First-principles data

With PET-OMat-S (machine-learned potential), we obtain for ScTi3 (space group Cmcm) a lowest optical phonon at the zone centre (negative if imaginary) of 116.3 cm⁻¹.
With GFN1-xTB (tight binding), we obtain for ordered GaP0.5As0.5 (space group P3m1) a lowest optical phonon at the zone centre (negative if imaginary) of 36.18 cm⁻¹.
With EAM (force field), we obtain for Ti3Mo2 (space group R-3m) (+1% biaxial strain in the (0001) plane) a lowest optical phonon at the zone centre (negative if imaginary) of 171.3 cm⁻¹.
Calculations on Nb7Mo (space group P4/mmm) with PET-OMat-S (machine-learned potential) yield a lowest optical phonon at the zone centre (negative if imaginary) of 101.8 cm⁻¹.
With r2SCAN, we obtain for Ti2CoH2 (space group I4/mmm) a lowest optical phonon at the zone centre (negative if imaginary) of 197.8 cm⁻¹.
With PBEsol, we obtain for rubidium hydrogen sulfide (RbHS) (space group Cmcm) (at 6 GPa) a lowest optical phonon at the zone centre (negative if imaginary) of -180.6 cm⁻¹, a mean electronic relative permittivity of 3.728 and a long-wavelength refractive index (mean over directions) of 1.931.
Calculations on W2Ru (space group Cmmm) with HSE06 yield a lowest optical phonon at the zone centre (negative if imaginary) of -70.99 cm⁻¹.
With r2SCAN, we obtain for TlCdPCl6 (space group P312) a lowest optical phonon at the zone centre (negative if imaginary) of -60.14 cm⁻¹, a mean electronic relative permittivity of 3.779, a long-wavelength refractive index (mean over directions) of 1.944 and a birefringence (extraordinary less ordinary index) of -0.068.